Calculated properties

| Crystal | System | Theory | Calculated widest gap near the Fermi level [eV] | Calculated gap between filled and empty levels [eV] | experiment |
|---|---|---|---|---|---|
| body-centered tetragonal zinc oxide | neutral Cu interstitial (Cu(i)), 32-atom cell | r2SCAN+D3(BJ)-ATM | 0.865 | 0.000 | undoped ZnO (P63mc): band gap 3.2 eV (bulk) |